Calculated properties

aqueous oxidation of the Si-Si bond of Si(OH)3-SiH3 (a cluster model of silicon) by H2O2 with H3O⁺, 1 mol dm⁻³ preassociated etchant, 3 further water molecules treated explicitly, oxidation in more than one elementary step by ωB97M-V/SMD//B3LYP-D4 (remark: this method missed its lab check) -> G(reactant complex) − G(separated reactants) at 25 °C 16.2 kJ/mol, first transition-state Gibbs energy referenced to infinitely separated reactants (silicon–oxygen bond formation and 2 hydrogen transfers, 25 °C) 67.2 kJ/mol, free energy of the adduct intermediate relative to the isolated reactants at 25 °C 61.3 kJ/mol, Gibbs free energy of TS2 (Si–O bond formation, Si–Si and O–O bond cleavage, 2 H transfers) relative to the separated reactants at 25 °C 93.0 kJ/mol, Gibbs free energy of the product complex relative to the separated reactants at 25 °C -543.1 kJ/mol
Ga-doped wurtzite Al0.67Sc0.33N with Ga on 33.3% of cation sites, cell and ions relaxed to zero stress, single Sc16Al16Ga16N48 SQS cell by DFT (r2SCAN) -> lattice parameter a 3.282 Å, lattice constant c 5.120 Å
Br-covered Ge(111), reaction H2(g) + Br* → H* + HBr(g) (exchange with a surface group; the two bonds swap partners) at a surface Ge atom, surface cell area 1.25 nm² by HSE06-D3(BJ)//r²SCAN+rVV10 (remark: not checked against measurements) -> reaction energy from separated reactants to separated products 0.72 eV, ΔE_rxn from the separated reactants to the adsorbed products, prior to desorption 0.43 eV, E_des of the gaseous product 0.30 eV
step from cyclo[C(CHC)CHCHCHCHCH]* and O* (initial state) to cyclo[C(CC)CHCHCHCHCH]* and OH* (final state) on the Mo(111) facet by RPBE//rev-vdW-DF2 (remark: not checked against measurements) -> ΔE_r (each adsorbed species calculated separately) 0.36 eV